DFT results

ordered W0.25Mo0.75O2 (P-6m2, No. 187) by DFT (LDA) => mean electron effective mass 0.64 m_e
ScGa2Al2N5 (C2/m, No. 12) by DFT-PBE => mean electron effective mass 0.68 m_e